DFT results

## 4H-SiC [P63mc], interstitial Ru, in the lowest form on its migration path
HSE06 hybrid DFT results
remark: a rival form or path lies close; not checked against measurements
minimum principal component of the elastic dipole tensor for q = 0 (positive = expansive): 24.1 eV
intermediate principal elastic dipole component, charge 0 (sign convention: positive = expansive): 25.1 eV
maximum eigenvalue of the elastic dipole tensor P_ij for q = 0 (positive = expansive): 31.6 eV

## baddeleyite-type HfO₂, tantalum substituting for hafnium (TaHf), most stable geometry for each charge state
r2SCAN meta-GGA results
remark: the supercell may bias an open shell's anisotropy; not checked against measurements
minimum principal component of the elastic dipole tensor for q = 0 (positive = expansive): -5.3 eV
intermediate principal elastic dipole component, charge 0 (sign convention: positive = expansive): -2.1 eV
maximum eigenvalue of the elastic dipole tensor P_ij for q = 0 (positive = expansive): 0.3 eV

## theta-Al₂O₃, nitrogen substituting for oxygen complexed with an aluminum vacancy (NO–VAl), most stable geometry for each charge state
DD-r²SCAN results
remark: the supercell may bias an open shell's anisotropy; not checked against measurements
P_min (q = +1, E_F at VBM), lowest principal value of the elastic dipole tensor P_ij (P > 0 for expansion): -3.5 eV
second-largest principal value of the elastic dipole tensor P_ij at q = +1 with the Fermi level at the valence band edge (positive sign for expansion): -1.0 eV
highest principal component of the elastic dipole tensor, P_max (charge state +1, Fermi level at the valence band maximum, positive for expansion of the host): 13.7 eV

## monoclinic ZrO₂, hafnium substituting for zirconium complexed with a zirconium vacancy (HfZr–VZr), minimum-energy geometry along the jump path
r2SCAN meta-GGA results
remark: a rival form or path lies close; not checked against measurements
P_min (q = -4, E_F at VBM), lowest principal value of the elastic dipole tensor P_ij (P > 0 for expansion): 1.2 eV
second-largest principal value of the elastic dipole tensor P_ij at q = -4 with the Fermi level at the valence band edge (positive sign for expansion): 6.7 eV
highest principal component of the elastic dipole tensor, P_max (charge state -4, Fermi level at the valence band maximum, positive for expansion of the host): 20.2 eV

## α-quartz SiO₂ [P3₂21, no. 154], hydrogen interstitial defect (Hᵢ), most stable geometry for each charge state
r2SCAN meta-GGA results
remark: not checked against measurements
P_min (q = -1, E_F at VBM), lowest principal value of the elastic dipole tensor P_ij (P > 0 for expansion): -3.2 eV
second-largest principal value of the elastic dipole tensor P_ij at q = -1 with the Fermi level at the valence band edge (positive sign for expansion): 6.6 eV
highest principal component of the elastic dipole tensor, P_max (charge state -1, Fermi level at the valence band maximum, positive for expansion of the host): 8.4 eV

## w-AlN, germanium substituting for nitrogen (GeN), most stable geometry for each charge state
HSE06 hybrid DFT results
remark: not checked against measurements
minimum principal component of the elastic dipole tensor for q = 0 (positive = expansive): 20.3 eV
intermediate principal elastic dipole component, charge 0 (sign convention: positive = expansive): 25.7 eV
maximum eigenvalue of the elastic dipole tensor P_ij for q = 0 (positive = expansive): 27.1 eV

## wurtzite BeO [P6₃mc, no. 186], lithium substituting for beryllium (LiBe), most stable geometry for each charge state
HSEsol results
remark: not checked against measurements
P_min (q = +1, E_F at VBM), lowest principal value of the elastic dipole tensor P_ij (P > 0 for expansion): 5.5 eV
second-largest principal value of the elastic dipole tensor P_ij at q = +1 with the Fermi level at the valence band edge (positive sign for expansion): 10.1 eV
highest principal component of the elastic dipole tensor, P_max (charge state +1, Fermi level at the valence band maximum, positive for expansion of the host): 11.5 eV

## sinoite (Si₂N₂O), fluorine substituting for oxygen (FO), most stable geometry for each charge state
DD-r²SCAN results
remark: not checked against measurements
P_min (q = +1, E_F at VBM), lowest principal value of the elastic dipole tensor P_ij (P > 0 for expansion): -5.5 eV
second-largest principal value of the elastic dipole tensor P_ij at q = +1 with the Fermi level at the valence band edge (positive sign for expansion): -0.5 eV
highest principal component of the elastic dipole tensor, P_max (charge state +1, Fermi level at the valence band maximum, positive for expansion of the host): 1.2 eV

## beta-Ga₂O₃, nitrogen substituting for oxygen complexed with titanium substituting for gallium (NO–TiGa), most stable geometry for each charge state
HSE06 hybrid DFT results
remark: the pair may not be bound; not checked against measurements
P_min (q = +2, E_F at VBM), lowest principal value of the elastic dipole tensor P_ij (P > 0 for expansion): -4.6 eV
second-largest principal value of the elastic dipole tensor P_ij at q = +2 with the Fermi level at the valence band edge (positive sign for expansion): 7.5 eV
highest principal component of the elastic dipole tensor, P_max (charge state +2, Fermi level at the valence band maximum, positive for expansion of the host): 10.7 eV

## hexagonal La2O3 [P-3m1], In on La's site next to a vacancy of La, in the lowest form on its migration path
DFT (PBEsol) results
remark: a rival form or path lies close; not checked against measurements
P_min (q = -3, E_F at VBM), lowest principal value of the elastic dipole tensor P_ij (P > 0 for expansion): 0.7 eV
second-largest principal value of the elastic dipole tensor P_ij at q = -3 with the Fermi level at the valence band edge (positive sign for expansion): 3.2 eV
highest principal component of the elastic dipole tensor, P_max (charge state -3, Fermi level at the valence band maximum, positive for expansion of the host): 4.8 eV

## bixbyite In2O3 [Ia-3], Ni on In's site, in its lowest form at each charge
HSE06 hybrid DFT results
remark: not checked against measurements
P_min (q = +1, E_F at VBM), lowest principal value of the elastic dipole tensor P_ij (P > 0 for expansion): -14.8 eV
second-largest principal value of the elastic dipole tensor P_ij at q = +1 with the Fermi level at the valence band edge (positive sign for expansion): -14.8 eV
highest principal component of the elastic dipole tensor, P_max (charge state +1, Fermi level at the valence band maximum, positive for expansion of the host): -10.6 eV

## MnP-type NiSi, zinc substituting for nickel complexed with a nickel vacancy (ZnNi–VNi), minimum-energy geometry along the jump path
DFT (PBEsol) results
remark: a rival form or path lies close; not checked against measurements
lowest eigenvalue of the elastic dipole tensor (positive for lattice expansion): -1.6 eV
intermediate eigenvalue of the elastic dipole tensor (positive for lattice expansion): 0.4 eV
largest principal value of the elastic dipole tensor (positive for lattice expansion): 2.5 eV